{"compound": "CaBi2O4", "space_group": "C2/m", "method": "r2SCAN+rVV10", "maximum directional lattice thermal conductivity at 300 K from the Boltzmann transport equation with r2SCAN [W m⁻¹ K⁻¹]": 6.35}
{"compound": "Be3Ca2N3F", "space_group": "No. 64", "system": "temperature: 300, grain: 20", "method": "r2SCAN", "maximum directional lattice thermal conductivity at 300 K from the Boltzmann transport equation with r2SCAN [W m⁻¹ K⁻¹]": 10.17, "directionally averaged lattice thermal conductivity κl at 300 K for a monoisotopic composition (Peierls–Boltzmann equation, r2SCAN) [W m⁻¹ K⁻¹]": 7.74, "τ_4ph⁻¹/τ_tot⁻¹ for heat-carrying modes (r2SCAN-BTE, T = 300 K) [%]": 12.5, "phonon mean free path at 50% cumulative lattice thermal conductivity at 300 K (BTE, r2SCAN) [nm]": 8.8, "r2SCAN-BTE κl ∥ a at 300 K [W m⁻¹ K⁻¹]": 2.98, "b-axis κl at T = 300 K obtained by solving the BTE with the r²SCAN functional [W m⁻¹ K⁻¹]": 10.17}
{"compound": "Pt5Pd3Se8", "space_group": "No. 6", "system": "temperature: 300, grain: 50", "method": "r2SCAN", "maximum directional lattice thermal conductivity at 300 K from the Boltzmann transport equation with r2SCAN [W m⁻¹ K⁻¹]": 13.50, "directionally averaged lattice thermal conductivity κl at 300 K for a monoisotopic composition (Peierls–Boltzmann equation, r2SCAN) [W m⁻¹ K⁻¹]": 12.13, "τ_4ph⁻¹/τ_tot⁻¹ for heat-carrying modes (r2SCAN-BTE, T = 300 K) [%]": 10.1, "phonon mean free path at 50% cumulative lattice thermal conductivity at 300 K (BTE, r2SCAN) [nm]": 157.1, "r2SCAN-BTE κl ∥ a at 300 K [W m⁻¹ K⁻¹]": 13.41, "b-axis κl at T = 300 K obtained by solving the BTE with the r²SCAN functional [W m⁻¹ K⁻¹]": 10.45}
{"compound": "Al3GaSb4", "space_group": "No. 215", "system": "temperature: 300", "method": "r2SCAN+rVV10", "maximum directional lattice thermal conductivity at 300 K from the Boltzmann transport equation with r2SCAN [W m⁻¹ K⁻¹]": 40.93, "directionally averaged lattice thermal conductivity κl at 300 K for a monoisotopic composition (Peierls–Boltzmann equation, r2SCAN) [W m⁻¹ K⁻¹]": 41.82, "τ_4ph⁻¹/τ_tot⁻¹ for heat-carrying modes (r2SCAN-BTE, T = 300 K) [%]": 17.5, "phonon mean free path at 50% cumulative lattice thermal conductivity at 300 K (BTE, r2SCAN) [nm]": 744.7, "r2SCAN-BTE κl ∥ a at 300 K [W m⁻¹ K⁻¹]": 40.93, "b-axis κl at T = 300 K obtained by solving the BTE with the r²SCAN functional [W m⁻¹ K⁻¹]": 40.93}
{"compound": "Al3TlTe5", "space_group": "No. 4", "method": "r2SCAN", "maximum directional lattice thermal conductivity at 300 K from the Boltzmann transport equation with r2SCAN [W m⁻¹ K⁻¹]": 0.49}
{"compound": "Ta2Zr3Hf2ZnO16", "space_group": "No. 1", "system": "temperature: 300", "method": "r2SCAN", "maximum directional lattice thermal conductivity at 300 K from the Boltzmann transport equation with r2SCAN [W m⁻¹ K⁻¹]": 4.24, "directionally averaged lattice thermal conductivity κl at 300 K for a monoisotopic composition (Peierls–Boltzmann equation, r2SCAN) [W m⁻¹ K⁻¹]": 3.59, "τ_4ph⁻¹/τ_tot⁻¹ for heat-carrying modes (r2SCAN-BTE, T = 300 K) [%]": 8.4, "phonon mean free path at 50% cumulative lattice thermal conductivity at 300 K (BTE, r2SCAN) [nm]": 21.2, "r2SCAN-BTE κl ∥ a at 300 K [W m⁻¹ K⁻¹]": 2.91, "b-axis κl at T = 300 K obtained by solving the BTE with the r²SCAN functional [W m⁻¹ K⁻¹]": 3.63}
{"compound": "ZrMgN2", "space_group": "No. 166", "system": "temperature: 300", "method": "r2SCAN", "maximum directional lattice thermal conductivity at 300 K from the Boltzmann transport equation with r2SCAN [W m⁻¹ K⁻¹]": 18.36, "directionally averaged lattice thermal conductivity κl at 300 K for a monoisotopic composition (Peierls–Boltzmann equation, r2SCAN) [W m⁻¹ K⁻¹]": 16.27, "τ_4ph⁻¹/τ_tot⁻¹ for heat-carrying modes (r2SCAN-BTE, T = 300 K) [%]": 6.0, "phonon mean free path at 50% cumulative lattice thermal conductivity at 300 K (BTE, r2SCAN) [nm]": 32.8, "r2SCAN-BTE κl ∥ a at 300 K [W m⁻¹ K⁻¹]": 18.36, "b-axis κl at T = 300 K obtained by solving the BTE with the r²SCAN functional [W m⁻¹ K⁻¹]": 18.36}
{"compound": "Zn2PN3", "space_group": "Cmc21", "method": "r2SCAN", "maximum directional lattice thermal conductivity at 300 K from the Boltzmann transport equation with r2SCAN [W m⁻¹ K⁻¹]": 33.73}
{"compound": "braggite Pt3PdS4", "system": "temperature: 300", "method": "r2SCAN", "maximum directional lattice thermal conductivity at 300 K from the Boltzmann transport equation with r2SCAN [W m⁻¹ K⁻¹]": 27.96, "directionally averaged lattice thermal conductivity κl at 300 K for a monoisotopic composition (Peierls–Boltzmann equation, r2SCAN) [W m⁻¹ K⁻¹]": 28.98, "τ_4ph⁻¹/τ_tot⁻¹ for heat-carrying modes (r2SCAN-BTE, T = 300 K) [%]": 13.5, "phonon mean free path at 50% cumulative lattice thermal conductivity at 300 K (BTE, r2SCAN) [nm]": 153.0, "r2SCAN-BTE κl ∥ a at 300 K [W m⁻¹ K⁻¹]": 25.39, "b-axis κl at T = 300 K obtained by solving the BTE with the r²SCAN functional [W m⁻¹ K⁻¹]": 25.39}
{"compound": "HfPtO4", "space_group": "No. 10", "system": "temperature: 300", "method": "r2SCAN", "maximum directional lattice thermal conductivity at 300 K from the Boltzmann transport equation with r2SCAN [W m⁻¹ K⁻¹]": 48.91, "directionally averaged lattice thermal conductivity κl at 300 K for a monoisotopic composition (Peierls–Boltzmann equation, r2SCAN) [W m⁻¹ K⁻¹]": 22.33, "τ_4ph⁻¹/τ_tot⁻¹ for heat-carrying modes (r2SCAN-BTE, T = 300 K) [%]": 6.0, "phonon mean free path at 50% cumulative lattice thermal conductivity at 300 K (BTE, r2SCAN) [nm]": 72.8, "r2SCAN-BTE κl ∥ a at 300 K [W m⁻¹ K⁻¹]": 13.90, "b-axis κl at T = 300 K obtained by solving the BTE with the r²SCAN functional [W m⁻¹ K⁻¹]": 48.91}
{"compound": "wurtsalt ZrZnN2", "system": "temperature: 300", "method": "r2SCAN", "maximum directional lattice thermal conductivity at 300 K from the Boltzmann transport equation with r2SCAN [W m⁻¹ K⁻¹]": 8.81, "directionally averaged lattice thermal conductivity κl at 300 K for a monoisotopic composition (Peierls–Boltzmann equation, r2SCAN) [W m⁻¹ K⁻¹]": 8.43, "τ_4ph⁻¹/τ_tot⁻¹ for heat-carrying modes (r2SCAN-BTE, T = 300 K) [%]": 9.4, "phonon mean free path at 50% cumulative lattice thermal conductivity at 300 K (BTE, r2SCAN) [nm]": 21.1, "r2SCAN-BTE κl ∥ a at 300 K [W m⁻¹ K⁻¹]": 8.81, "b-axis κl at T = 300 K obtained by solving the BTE with the r²SCAN functional [W m⁻¹ K⁻¹]": 8.81}
{"compound": "rock salt CaTe", "system": "temperature: 300", "method": "r2SCAN", "maximum directional lattice thermal conductivity at 300 K from the Boltzmann transport equation with r2SCAN [W m⁻¹ K⁻¹]": 10.01, "directionally averaged lattice thermal conductivity κl at 300 K for a monoisotopic composition (Peierls–Boltzmann equation, r2SCAN) [W m⁻¹ K⁻¹]": 10.41, "τ_4ph⁻¹/τ_tot⁻¹ for heat-carrying modes (r2SCAN-BTE, T = 300 K) [%]": 13.4, "phonon mean free path at 50% cumulative lattice thermal conductivity at 300 K (BTE, r2SCAN) [nm]": 48.6, "r2SCAN-BTE κl ∥ a at 300 K [W m⁻¹ K⁻¹]": 10.01, "b-axis κl at T = 300 K obtained by solving the BTE with the r²SCAN functional [W m⁻¹ K⁻¹]": 10.01}
{"compound": "CaPt3O6", "space_group": "Cmmm", "system": "temperature: 300, grain: 1000", "method": "r2SCAN", "maximum directional lattice thermal conductivity at 300 K from the Boltzmann transport equation with r2SCAN [W m⁻¹ K⁻¹]": 50.32, "directionally averaged lattice thermal conductivity κl at 300 K for a monoisotopic composition (Peierls–Boltzmann equation, r2SCAN) [W m⁻¹ K⁻¹]": 43.18, "τ_4ph⁻¹/τ_tot⁻¹ for heat-carrying modes (r2SCAN-BTE, T = 300 K) [%]": 4.8, "phonon mean free path at 50% cumulative lattice thermal conductivity at 300 K (BTE, r2SCAN) [nm]": 164.7, "r2SCAN-BTE κl ∥ a at 300 K [W m⁻¹ K⁻¹]": 42.13, "b-axis κl at T = 300 K obtained by solving the BTE with the r²SCAN functional [W m⁻¹ K⁻¹]": 35.34}